Computed values

zero-bias MIM junction of FE ZrO₂(001) (Pca2_1) with W(110) on both sides, 8 cation planes thick, bcc W strained to fit the film, abrupt single-domain model, polarization counted from cubic fluorite, with 1/2 O removed and 1/2 N added for each outermost cation at its top interface, polarized away from the top interface, at the interface that the polarization points away from by r²SCAN+rVV10 (remark: not checked against measurements) => areal density of contacts from the film's N to the electrode's W 11.3 per nm², shortest length of contacts from the film's N to the electrode's W 2.01 Å, mean length of contacts from the film's N to the electrode's W 2.12 Å, areal density of contacts from the film's O to the electrode's W 8.8 per nm², shortest length of contacts from the film's O to the electrode's W 2.06 Å, mean length of contacts from the film's O to the electrode's W 2.14 Å